Simulation summary

HSE06 on r2SCAN geometries gives an In atom (bonded to 5 O at 2.06 to 2.28 Å) in amorphous InGaZnO4 (defect-free, quenched sample 2) (remark: such values missed their lab check, which had only other elements; a learned potential made the glass; the sign means little, as η is near 1) a quadrupole coupling C_Q of ¹¹⁵In of 197 MHz.